Calculated properties

Ir dissolved in tetragonal Ru₂Al₃ [I4/mmm, no. 139] (rich limits set by the pure elements or spontaneous vacancies, ignoring other compounds) was studied in PBEsol on r2SCAN geometries (remark: the same calculation in r2SCAN missed its lab check), where its Ru-rich equilibrium activation enthalpy of diffusion via V_Ru, with its most stable site as the zero of energy equals 5.85 eV and its equilibrium activation energy for diffusion by the Ru vacancy mechanism, relative to its most stable site (Al-rich limit) equals 4.17 eV.
An O atom (bonded to 3 In; 3.47 Å from the defect) at interstitial H (charge +1; as a hydroxyl; nearest metals Zn at 2.5 Å, Zn at 2.6 Å, In at 2.8 Å, In at 2.8 Å and In at 3.2 Å) in amorphous In-Ga-Zn oxide (In:Ga:Zn = 2:1:2) was studied in r2SCAN (remark: such values missed their lab check; a learned potential made the glass; includes a lasting rearrangement of the glass), where its C_Q(¹⁷O) equals 4.48 MHz and its EFG asymmetry parameter η equals 0.70.
Within rev-vdW-DF2, CH₃NCH₂* → CH₃N* + CH₂* on the Al/Cu-terminated θ-CuAl₂(101) surface is found to have a C-N separation at the saddle point for the dissociating bond of 2.03 Å, a magnitude of the imaginary frequency at the transition state in the rigid-slab approximation of 462 cm-1, a Q_ads^TS (Bader, net) of -1.72 e and a ZPE difference between transition state and initial state of -0.10 eV.
An In atom (bonded to 5 O and 1 H; to 5 O without the defect; 1.94 Å from the defect) at an O vacancy holding two H (charge 0; as two H on metals; the missing O was bonded to 2 In and 2 Zn; nearest metals In at 2.1 Å, Zn at 2.3 Å, In at 2.4 Å, Zn at 2.6 Å and Zn at 3.7 Å) in non-crystalline In–Ga–Zn oxide with [In]:[Ga]:[Zn] = 5:1:3 was studied in r2SCAN (remark: not checked against measurements; a learned potential made the glass; with the core hole its sign may differ), where its initial-state In 1s core-level shift (CLS) from the mean In binding energy in the defect-free film equals 0.45 eV and its initial-state In 1s core-level binding energy shift relative to the same atom in the defect-free structure equals 0.07 eV.
Within r2SCAN+rVV10, the reaction O-Ti(C5Me5)(OMe)2* + H2O → O-Ti(C5Me5)(OH)(OMe)* + MeOH (co-reactant's ligand exchange; following O-H* + Ti(C5Me5)(OMe)3 → O-Ti(C5Me5)(OMe)2* + MeOH; the grafted Ti is bonded to one O of the surface) on hydroxylated anatase TiO₂(001) surface with a terminal OH density of 4.7 nm⁻² (1.28 nm² cell) is found to have a Ti–O distance for the bond formed in the reaction, in the product of 2.00 Å.
Within CCSD(T)//ωB97X-D3(BJ), the gas-phase dissociative ionization e⁻ + Ag(Me-amd) → Ag⁺ + Me-amd + 2 e⁻ (Me-amd: N,N'-dimethylacetamidinato) (remark: not checked against measurements) is found to have a thermochemical threshold at 0 K of 9.58 eV.
Within r2SCAN+rVV10, a single W adatom on Cu(111) with Ru in a quarter of its top layer (remark: this method missed its lab check on metal adatoms; the adatom is metastable, as it's lower once it enters or rearranges the surface; the slab's magnetism may be an artefact; the added element's arrangement is assumed) is found to have an adsorption energy relative to the free atom (negative = bound) of -4.938 eV.
Within HSE06 on r2SCAN geometries, an O atom (neighbours Ga at 1.83 Å (which has 4 O), Ga at 1.85 Å (4 O), In at 2.53 Å (6 O); 2.79 Å from the defect) at an O vacancy (charge +2; the missing O was bonded to 1 In and 3 Ga; nearest metals Ga at 1.8 Å, Ga at 2.3 Å, In at 2.8 Å, Ga at 3.2 Å and Ga at 3.5 Å) in amorphous In-Ga mixed oxide with a molar In-to-Ga ratio of 1:2 (remark: such values missed their lab check; a learned potential made the glass) is found to have a C_Q(¹⁷O) of 5.22 MHz and an EFG asymmetry parameter η of 0.40.
Within HSE06, the Au–Sb complex (Au_Si–Sb_Si) in diamond cubic Si [Fd3̄m, no. 227] (charge -1, spin 1/2, about Cs symmetry, nucleus: Sb with 3 Si at 2.53 Å and 1 Au at 2.64 Å, part of the defect, 2.64 Å from the atom with the most spin) is found to have a ¹²¹Sb nuclear quadrupole coupling constant of 274 MHz, an EFG asymmetry parameter η of 0.00, a spin density integrated over the atom's Voronoi cell of 0.006 electrons, a local s-channel spin population (PAW-sphere projection) of -0.002 electrons, a p-projected spin magnetization within the atom's PAW sphere of -0.004 electrons and a d contribution to the site's PAW-sphere spin magnetisation of 0.004 electrons.
Within LDA + Kubo-Greenwood on PBEsol geometries, randomly placed W atoms on Mo sites in Mo [Im-3m] (12.0 per 100 lattice sites, atoms at rest, averaged over directions) (remark: the extrapolation to zero broadening is over 20% unsure; spin-orbit coupling, which is left out, would probably raise it) is found to have a ρ0 of 0.63 μΩ-cm and a residual resistivity per unit defect concentration of 0.052 μΩ cm per % of sites.
Within ωB97X-V, the transition state for gas-phase ligand exchange between MoF₆ and Ga(CH₃)₃ to give Mo(CH₃)F₅ and Ga(CH₃)₂F (singlet path) is found to have an abs(ν_imag) of 113 cm-1 and a q_Hirshfeld (first reactant fragment) of 0.01 e.
wurtzite AlN with Ga on 4.17% of the cation sites and Y on 4.17% of the cation sites (stress-free, one quasi-random Al44Ga2Y2N48 cell, uniform polarization reversal through the layered hexagonal structure) was studied in HSE06 on r2SCAN+rVV10 geometries, where its computed VBM–CBM gap (at the transition state) equals 4.2 eV.
The band of the N-C stretch of CH3 bonded to N (mixed with the C-C stretch of CH3 bonded to C; the lower in wavenumber of 2 such; one mode per cell) at the reacting site after the step O-H* + Hf(NEtMe)4 → O-Hf(NEtMe)3* + HNEtMe on (2×1)-reconstructed Ge(100) surface with each dimer capped by one OH and one H and all OH on the same side of the row (1.3 nm² cell) was studied in PBEsol (remark: the product may have lower forms), where its band position (harmonic approximation) equals 1018 cm-1.
Within DLPNO-CCSD(T)/CBS//B3LYP-D4 plus ωB97M-V/SMD solvation, the aqueous cleavage of the Si-Si bond of SiH2-SiH2 in the ring SiH2(SiH2)4 (a cluster model of amorphous silicon) by OH⁻ (3 further explicit waters, etchant at 1 mol/L, associative path) (remark: this method missed its lab check) is found to have a ΔG of the reactant complex vs. separated reactants (25 °C) of 36.6 kJ mol⁻¹, a first transition-state free energy referenced to the reactants at infinite separation (silicon–oxygen bond formation, 25 °C) of 51.0 kJ mol⁻¹, a ΔG(INT1, adduct) at 25 °C relative to separated reactants of 31.6 kJ mol⁻¹, a free energy of the Si–Si cleavage transition state TS2 at 25 °C relative to the reactants at infinite separation of 57.8 kJ mol⁻¹, a Gibbs free energy of the second intermediate (bond cleaved, new group on the central atom) relative to the separated reactants at 25 °C of 20.8 kJ mol⁻¹ and a relative Gibbs energy of the third transition state (hydrogen transfer, 25 °C, separated reactants = 0) of 29.3 kJ mol⁻¹.
Within r2SCAN, a Ga dangling bond (backed by two As and one O) with Si in place of the Ga near the interface of Al2O3 on Ga-terminated GaAs(001) (0.5 Å into the GaAs from interface 2, the lower cation-terminated (001) face of GaAs against Al2O3) (remark: one site in one model; the same calculation in HSE06 missed its lab check) is found to have a Fermi level position above the GaAs VBM where the stable charge state changes between +1 and 0 of 0.11 eV.
An O atom (bonded to 1 In, 1 Ga and 1 Zn; 2.89 Å from the defect) at an O vacancy holding two H (charge 0; as two H on metals; the missing O was bonded to 1 In and 2 Ga; nearest metals In at 1.9 Å, Ga at 2.0 Å, Ga at 2.5 Å, Ga at 3.2 Å and Ga at 3.6 Å) in amorphous In-Ga-Zn oxide (In:Ga:Zn = 2:3:1) was studied in r2SCAN (remark: such values missed their lab check; a learned potential made the glass; includes a lasting rearrangement of the glass), where its C_Q(¹⁷O) equals 5.22 MHz and its EFG asymmetry parameter η equals 0.50.
the surface step MoF₆* + H* → MoF₅* + HF* on Si-terminated tetragonal MoSi₂(112) with 7.3 H per nm² already adsorbed (1.24 nm² cell) was studied in r2SCAN+rVV10//rev-vdW-DF2 (remark: the same calculation in rev-vdW-DF2 missed its lab check on clean surfaces' barriers; the layer rearranges into a higher form than its reference, and a lower one may exist; a ligand has nearly left the adsorbed molecule; a lower path, on which other bonds change too, may exist), where its Ea relative to separately adsorbed reactants equals 2.95 eV.
Within r2SCAN+rVV10, perovskite SrZrO3 with 1 Sc for Zr and 1 F for O in 8 formula units (lowest arrangement found, stress-free, space group P1, pseudocubic axes a ≤ b ≤ c) (remark: this method missed its lab check; the cell is polar, so this may be a frozen ferroelectric's response) is found to have a soft-mode frequency along the a axis of 222 cm-1, a soft-mode frequency along the b axis of 217 cm-1, a soft-mode frequency along the c axis of 122 cm-1, a soft-mode dielectric strength normalised to the sum over all polar phonons (E ∥ a) of 0.19, a Δε_soft/ε_ion along b of 0.12 and a fractional soft-mode contribution to ε_ion along c of 0.18.
Within r2SCAN, the Al-N pair (Al on Si's site and N off-centre on a vacant Ni site) in NiSi [Pnma] (MnP type structure, 96-site supercell, 4.27 Å apart, on lattice sites 4.09 Å apart, sharing no host neighbours, N beside 3 Si and 1 Ni) is found to have a closest N-Si contact of 1.80 Å and a displacement of N from the ideal lattice site of 1.03 Å.
Within rev-vdW-DF2, adsorbed H₂O₂ on Ir(111) with preadsorbed CO at 7.8 per nm² (1.03 nm² cell) (remark: this method missed its lab check on clean surfaces; it binds differently on the clean surface) is found to have an adsorption energy relative to that on the clean surface (positive = destabilized) of 0.28 eV.
Co on La's site in hexagonal La2O3 [P-3m1] (net spin 2 μB at charge -2 and 1 μB at charge -3) was studied in r2SCAN (remark: it has rearranged away from the named sites; from an extrapolated curve; such values missed their lab check), where its relaxation energy in charge state -3, from the equilibrium geometry of charge state -2 equals 0.91 eV and its dimensionless Huang–Rhys coupling constant S for the defect relaxing in charge state -3 from its charge -2 geometry equals 29.
Within r2SCAN, aluminum on the zinc sublattice at a threading mixed dislocation with b = 1/3⟨11-23⟩ in hexagonal ZnO [P6₃mc, no. 186] (Burgers vector 1/3⟨11-23⟩, line along [0001], glide plane (1-100), lowest core structure found, one defect per 10.4 Å of line) (remark: this method missed its lab check in Si; the core shifts or is rebuilt, so it depends on the defects' spacing; may not be converged with the cell's size) is found to have an Eb to the dislocation (q = +1, Eb > 0 attractive) of 0.42 eV.
Within HSE06, W incorporated on the C sublattice (W_C) in orthorhombic Si₂CN₄ [Aea2, no. 41] is found to have a shortest W–N bond length, q = +2 of 1.73 Å, a displacement of W from the lattice site in charge state +2 of 1.21 Å, a shortest W–N bond length, q = +1 of 1.74 Å, a displacement of W from the lattice site in charge state +1 of 1.23 Å, a shortest W–N bond length, q = 0 of 1.77 Å and a displacement of W from the lattice site in charge state 0 of 1.23 Å.
Within HSE06 ΔSCF on r2SCAN+rVV10 geometries, a Hf atom (bonded to 4 O, and to 2 O of the surface) of intact adsorbed Hf(OtBu)4 on hydroxylated monoclinic HfO2(-111), with 2.3 terminal OH and 2.3 bridging OH per nm² (coverage 0.57 per nm²) (remark: its lab check passed, but had no case like this; its calibration, in a metal, may not carry over; less sure for a transition metal in a compound) is found to have an EB(Hf 4f7/2) (adsorbate-free surface E_vac = 0, calibrated to one experimental line) of 21.38 eV.